DFT results

HSE06 gives Ni2TiAl (space group Fm-3m, #225) a lowest zone-center optical phonon frequency (negative if imaginary) of 72.62 1/cm. HSE06 predicts that Sr2HgAs2 (space group Cmc21, #36) has a heat of formation of -1.01 eV per atom. AM05 predicts that AlCdInO4 (space group R3m, #160) has a theoretical band gap of 1.02 eV. rev-vdW-DF2 gives SrCaI4 (space group P2/m, #10) (ε_biax = -2% in the (100) plane) a lowest zone-center optical phonon frequency (negative if imaginary) of 38.05 1/cm. PBEsol gives V3Re5 (space group P4/mmm) a B_0 of 326 GPa. SevenNet-l3i5 (machine-learned potential) gives Mg2NiN2 (space group Fmmm, #69) a heat of formation of -0.37 eV per atom. PET-OMat-S (machine-learned potential) gives Sc4IrAg3 (space group P4/mmm) a lowest zone-center optical phonon frequency (negative if imaginary) of 55.88 1/cm. HSE06 predicts that CuZn2Si (space group Pmm2, #25) (at the lattice parameters of CuZn2Al) has an electronic density of states near the Fermi level (within about 0.2 eV) of 0.303 states/eV per atom. In experiments on unstrained BeS (F-43m), the band gap is 5.5 eV. SCAN0 predicts that wurtzite BeS (space group P63mc) (-1.5% biaxial strain in the (11-20) plane) has a theoretical band gap of 5.47 eV. HSE06 predicts that BaCa2Ag (space group P4/mmm, #123) has a heat of formation of -0.10 eV per atom. PBEsol predicts that Zn4AlGa3P4O4 (space group P1, #1) has a harmonic average of the effective mass of holes over crystal directions of 1.037 m₀, an isotropic shear modulus μ (Hill approximation) of 42.86 GPa, a modulus of elasticity (Hill average) of 112.3 GPa, a highest Gamma-point phonon wavenumber of the calculated cell of 622.4 1/cm, a mixing energy relative to ZnGaPO and ZnAlPO in the Pca21 structure of 0.229 meV per atom and a VRH Poisson's ratio of 0.310. PET-OMat-S (machine-learned potential) gives Sc4Al3Ga (space group Cm, #8) (remark: doubtful: the cell and its end members may not have kept one structure) a mixing energy relative to ScGa and ScAl in the Cmcm structure of 7.630 meV per atom. rVV10 predicts that TaReS2Se2 (space group P3m1, #156) has a heat of formation of -0.58 eV per atom. When HfO2 (monoclinic, P21/c) is measured, the thermal conductivity is 1.14 W/(m K). PET-OMAD-S (machine-learned potential) predicts that HfO2 (space group Pbcn, #60) has an average κ_L at room temperature of 9.720 W/m·K and an isotopically pure lattice thermal conductivity κ_pure at room temperature, averaged over x, y and z of 9.754 W/m·K. HSE06 gives SrPt2Hg3 (space group P6/mmm, #191) (at the lattice parameters of SrPt2Zn3) (remark: without LO-TO splitting) a maximum zone-center phonon frequency (no LO-TO splitting) of 262 1/cm. r2SCAN predicts that Zr3In (space group Pmmm, #47) has a heat of formation of -0.23 eV per atom.